DFT results

formula & symmetry & case & method & energy of formation [eV] \\
\hline
Ca₂VO₃ & C2/m, #12 & neutral vacant Ca site, 48-atom cell, chemical potentials of the pure elements & DFT-PBEsol & 2.37 \\